We ran HSE06 on r2SCAN geometries on a metal with a share of the trapped electrons at an O vacancy holding one H (charge -1; with two electrons trapped on metals) in low-density amorphous structure of InGaZnO4 at 4.75 grams per cubic centimetre (remark: such values missed their lab check; a learned potential made the glass; some sites may ionize in a larger cell; most sites are probably less stable than at charge +1) and found that its magnitude of the ⁶⁷Zn quadrupole coupling constant C_Q, averaged over 4 sites where the metal is Zn is 27.9 MHz, its ⁶⁷Zn NMR quadrupolar coupling magnitude abs(C_Q), lowest of 4 Zn sites is 12.1 MHz, its largest absolute ⁶⁷Zn NQCC (C_Q) of 4 sites with Zn in that position is 49.5 MHz and its 1σ width of the distribution of zinc-67 quadrupolar coupling (C_Q) magnitudes over 4 Zn sites is 17.9 MHz.